{"compound": "initially bare diamond(100), with symmetric dimers (2×1), after adsorbing 15.8 HF per nm²", "system": "1.01 nm² cell", "method": "r2SCAN+rVV10", "remark": "from a provisional projection; r2SCAN+rVV10's magnetism here may be an artefact", "average back-bond ICOHP to C before surface modification (bonds that stay intact, surface C that receives 1 added F) [eV]": -12.84, "mean ICOHP of the intact C–C back bonds after modification, for surface C bonded to 1 added F [eV]": -10.31}
{"compound": "initially unpassivated 4H-SiC(11-20) with 7.5 nm⁻² adsorbed S", "system": "1.07 nm² cell", "method": "r2SCAN+rVV10", "remark": "from a provisional projection", "initial mean ICOHP of intact Si–C backbonds, surface Si later bonded to 1 added S [eV]": -8.54, "ICOHP_avg,after of retained Si–C back bonds for surface Si coordinated by 1 added S [eV]": -6.53}